DFT results

Formula, Space group, System, Theory, Computed band gap [eV]
NiKPS4, P42/mnm, +2% biaxial strain parallel to (001), HSEsol, 2.84